{"compound": "fluorinated α-Al2O3(0001), with 10.2 F per nm²", "system": "reaction Al(TMEDA)* + 3 F* → Al vacancy + AlF3(TMEDA)(g) (TMEDA = tetramethylethylenediamine) at a top Al atom (originally bonded to 3 F and 3 O), in a rebuilt form of the surface, 1.37 nm² cell", "method": "HSE06-D3(BJ)//r2SCAN+rVV10", "remark": "not checked against measurements; the starting site has a lower form; the surface has many rebuilt forms, and lower ones may exist", "desorption energy of the etch product [eV]": 4.82}
{"compound": "α-AlF3 (01-12) surface with one additional AlF3 unit on it", "system": "reaction Al(CO)* + 3 F* → AlF3(CO)(g) at the added Al atom (originally bonded to 5 F), in-plane supercell area: 1.92 nm2", "method": "HSE06-D3(BJ)//r2SCAN+rVV10", "remark": "not checked against measurements; a state may be metastable", "desorption energy of the etch product [eV]": 2.43}
{"compound": "fluorinated m-HfO2(-111) with 18.3 F/nm²", "system": "reaction Hf(CH3COO)* + 3 F* → Hf vacancy + HfF3(CH3COO)(g) at a top Hf atom (originally bonded to already come out onto the surface, 6.3 Å from its site, and has 6 F), rebuilt surface structure, A_cell = 1.31 nm²", "method": "r2SCAN+rVV10", "remark": "not checked against measurements; a state may be metastable; the surface has many rebuilt forms, and lower ones may exist; the surface is metastable, as it has a lower form", "desorption energy of the etch product [eV]": 3.22}
{"compound": "HfF4(100) facet", "system": "reaction Hf(py)2* + 4 F* → Hf vacancy + HfF4(py)2(g) (py = pyridine) at a top Hf atom (originally bonded to 6 F), in-plane supercell area: 1.52 nm2", "method": "r2SCAN+rVV10", "remark": "not checked against measurements; a state may be metastable", "desorption energy of the etch product [eV]": 4.38}